r2SCAN ΔSCF on r2SCAN+rVV10 geometries predicts that a C atom (bonded to 3 H and C) of intact adsorbed RuCpEt(CO)2 on bare Ru(0001) (coverage 0.99 per nm²) (remark: not checked against measurements; at best metastable, as a reacted form is lower) has an initial-state part of the C 1s shift (relative to C bonded to 3 H and C in gaseous RuCpEt(CO)2, after adding the adsorbate-free surface's work function) of 0.98 eV.

r2SCAN ΔSCF on r2SCAN+rVV10 geometries gives a C atom (bonded to H, N and 2 C; one of 2 alike) of intact adsorbed SiH3(NiPr2) on Mo(110)-(2×1) with 0.5 ML of O in threefold hollow sites (coverage 0.89 per nm²) (remark: not checked against measurements; at best metastable, as a reacted form is lower) an initial-state part of the C 1s shift (relative to C bonded to H, N and 2 C in gaseous SiH3(NiPr2), after adding the adsorbate-free surface's work function) of 1.03 eV.